Simulation summary

r2SCAN meta-GGA gives the (100) ScPd5Ag2 surface (#139) (9.9 Å thick film) a density of states within about 0.2 eV of the Fermi energy of 0.446 states/eV per atom.
HSE06 hybrid DFT predicts that the (001) rock-salt thorium monocarbide surface (#225) (10.6 Å thick film) has a density of states within about 0.2 eV of the Fermi energy of 0.188 states/eV per atom.
HSE06 hybrid DFT predicts that the (001) surface of NbCuTe2 (P21/m) (13.8 Å film) has a density of states within about 0.2 eV of the Fermi energy of 0.202 states/eV per atom.
r2SCAN+SOC predicts that the (101) TaRh surface (#123) (18.2 Å thick film) has a density of states within about 0.2 eV of the Fermi energy of 0.722 states/eV per atom.
r2SCAN meta-GGA predicts that the (100) surface of Ti3SnC (P4/mbm) (8.9 Å film) has a density of states within about 0.2 eV of the Fermi energy of 0.840 states/eV per atom.
HSEsol gives the (110) Ni3Te2Se4 surface (#12) (14.4 Å thick film) a density of states within about 0.2 eV of the Fermi energy of 0.443 states/eV per atom.
DFT (PBEsol) gives the (100) TaNbC2 surface (#129) (7.9 Å thick film) a density of states within about 0.2 eV of the Fermi energy of 0.468 states/eV per atom.
r2SCAN meta-GGA predicts that a film with its surfaces parallel to the (100) planes of V2MoAu (about 9 Å thick, orientation given in the ordered crystal's axes, with copper in place of the outermost gold) (remark: doubtful) has a density of states within about 0.2 eV of the Fermi energy of 0.781 states/eV per atom, a spin polarization ratio near the Fermi energy of 24.21 % and a maximum spin magnetic moment on a single atom of 2.223 μB.
HSE06 hybrid DFT gives a (100) film of SrAu5Zn (about 11 Å thick) (remark: doubtful) a density of states within about 0.2 eV of the Fermi energy of 0.267 states/eV per atom.
vdW-DF-cx gives the (110) surface of Nb3CN2 (P21) (8.8 Å film) a density of states within about 0.2 eV of the Fermi energy of 0.530 states/eV per atom.
HISS predicts that the (001) Sr2Pt2Al3 surface (#12) (12.9 Å thick film) (remark: doubtful) has a density of states within about 0.2 eV of the Fermi energy of 0.258 states/eV per atom.
DFT-LDA gives the (110) RuPtNi2 surface (#123) (9.3 Å thick film) a density of states within about 0.2 eV of the Fermi energy of 1.340 states/eV per atom.
DFT (PBEsol) predicts that the (100) BaCoSi surface (#129) (5.8 Å thick film) has a density of states within about 0.2 eV of the Fermi energy of 0.635 states/eV per atom and a maximum spin magnetic moment on a single atom of 0.000 μB.
r2SCAN+D3(BJ)+SOC predicts that Sc2PAs (#166) has a density of states within about 0.2 eV of the Fermi energy of 0.111 states/eV per atom.
SCAN+rVV10 gives the (010) surface of WAlO4 (Cmmm) (13.3 Å film) a density of states within about 0.2 eV of the Fermi energy of 0.284 states/eV per atom.
r2SCAN meta-GGA predicts that a (11-20) film of MgHfAs2 (about 8 Å thick (on the ordered crystal's own axes), with Bi for the outermost As) has a density of states within about 0.2 eV of the Fermi energy of 0.318 states/eV per atom.
TM predicts that the (110) TiAgCuAl surface (#99) (8.0 Å thick film) has a density of states within about 0.2 eV of the Fermi energy of 0.873 states/eV per atom.
r2SCAN+SOC predicts that the (110) Sc3Zr surface (#123) (11.3 Å thick film) has a density of states within about 0.2 eV of the Fermi energy of 1.696 states/eV per atom.
HISS predicts that the (10-10) surface of Sc6MnAs2 (P-62m) (12.5 Å film) has a density of states within about 0.2 eV of the Fermi energy of 0.545 states/eV per atom.
r2SCAN+rVV10 predicts that Mn4GaAl5 (#12) has a density of states within about 0.2 eV of the Fermi energy of 0.438 states/eV per atom, a spin polarization ratio near the Fermi energy of -21.20 % and a maximum spin magnetic moment on a single atom of 3.112 μB.
r2SCAN meta-GGA predicts that a free-standing 2D crystal of niobium disulfide (#160) (2-layer stack) has a density of states within about 0.2 eV of the Fermi energy of 0.615 states/eV per atom.
HSE06 hybrid DFT gives the (110) surface of RhPt (P4/nmm) (7.7 Å film) a density of states within about 0.2 eV of the Fermi energy of 0.839 states/eV per atom.
DFT-LDA gives the (001) Pd4Ag5 surface (#139) (7.9 Å thick film) (remark: doubtful) a density of states within about 0.2 eV of the Fermi energy of 0.540 states/eV per atom.
DFT-LDA predicts that the (001) Ag7Cu2 surface (#2) (12.0 Å thick film) has a density of states within about 0.2 eV of the Fermi energy of 0.245 states/eV per atom.